Calculations on V_O in low-density a-InGaZnO4 (5.53 g/cm³) (simulation cell of 168 atoms, sample ID 7) with DD-PBE0 (remark: a learned potential made the glass; not checked against measurements; corrected for the glass's own relaxation) yield an E_CBM − ε(+2/0), each charge state in its own ground-state site of 0.41 eV.

Calculations on Sn interstitial inside the layer of free-standing monolayer 1T-SnSe2 with r2SCAN+rVV10 (remark: depends on the cell's size; the same atoms are lower as another defect; such values missed their lab check) yield a donor level (+1/0) above Ev of 0.70 eV, a donor level (+1/0) below Ec of 0.40 eV and a (+1/0) charge transition level relative to the vacuum level of -5.63 eV.

With hybrid DFT (HSE06), we obtain for a germanium-for-silicon substitution in β-Si3N4 (space group P63/m, No. 176) (charge -1, spin 1/2, about Cs symmetry, nucleus: Ge with 4 N at 1.88 to 1.92 Å, part of the defect and with the most spin) (remark: this charge is never the stable one; the isotropic part lacks core polarization) an isotropic hyperfine coupling A_iso of the ⁷³Ge nucleus of -627 MHz and an anisotropic ⁷³Ge hyperfine coupling constant b (A∥ = a + 2b) of -9.98 MHz.

With hybrid DFT (HSE06), we obtain for a nickel-for-gallium substitution in alpha-GaN (charge 0, spin 3/2, about C3v symmetry, nucleus: Ga with 4 N at 1.94 to 1.96 Å, 3.17 Å from the atom with the most spin, mean of 3 alike, the higher in isotropic coupling's size of 2 such) (remark: the isotropic part lacks core polarization) a smallest-magnitude principal value of the ⁶⁹Ga hyperfine tensor of -1.97 MHz, a ⁶⁹Ga A-tensor eigenvalue of intermediate magnitude of -4.45 MHz and a largest-magnitude principal value of the ⁶⁹Ga hyperfine tensor of -5.52 MHz.